Compound; Space group; Case; Method; Remark; Result; lab value
Co4HfZrGe4; Cmmm, orthorhombic; -; DFT (PBEsol); -; formation energy -0.5 eV/atom; -
wurtzite CdS; P63mc; -; HSE06@PBE; -; theoretical energy gap 2.1 eV; band gap = 2.4 eV (295 K)
ordered InP0.25Sb0.75; P3m1, trigonal; (0001)-plane biaxial strain: -0.8%; vdW-DF2; -; "electronic DOS in a window of about ±0.2 eV centered on the Fermi energy 0.090 states/eV per atom; energy relative to the unstrained structure 1.124 meV atom⁻¹; mean in-plane normal stress in the tension-positive convention -0.559 GPa"; -
CoNbSe4; P-6m2, hexagonal; (0001)-plane biaxial strain: -1.5%; vdW-DF-C09; -; volume 19 Å³ per atom; -
Hf2Zr2C3N; R-3m, rhombohedral; (0001)-plane biaxial strain: -3.6%; SevenNet-l3i5 (machine-learned potential); -; volume 12 Å³ per atom; -
TaW2CN2; P-6m2, hexagonal; -; DFT (PBEsol); -; "electronic DOS in a window of about ±0.2 eV centered on the Fermi energy 0.304 states/eV per atom; G_Hill 253.8 GPa; Young's modulus (Voigt–Reuss–Hill average) 626.9 GPa; C11 719.2 GPa; C12 212.6 GPa; C13 204.2 GPa"; -
Sc2InGaO6; R3, rhombohedral; -; AM05; doubtful; reciprocal of the direction-averaged inverse hole effective mass 2.151 mₑ; -
wurtzite GaAs; P63mc; -; hybrid DFT (HSE06); -; theoretical minimum direct band gap 1.034 eV; GaAs (sphalerite, F-43m): band gap = 1.42 eV (298 K)